DFT results

β-Si3N4(0001) with 6.0 NH2 and 6.0 NH per nm², Sb atom (in C4H10O2Sb; bonded to 2 O, and to N of the surface) of the adsorbed product of the step N-H* + Sb(OEt)3 → N-Sb(OEt)2* + EtOH, coverage 0.67 per nm² by r2SCAN ΔSCF on r2SCAN+rVV10 geometries (remark: not checked against measurements; the product may have lower forms) -> initial-state part of the Sb 3d5/2 shift (relative to Sb bonded to 3 O in gaseous Sb(OEt)3) -0.72 eV
HfSiO4 [I41/amd], Ni on Hf's site, net spin 2 μB at charge -2 and 1 μB at charge -3 by HSE06 (remark: such energies were too low in their lab check) -> vertical photoionization energy for electron emission from charge state -3 1.69 eV, vertical optical emission energy, defect to valence band, charge -3 before capture 5.55 eV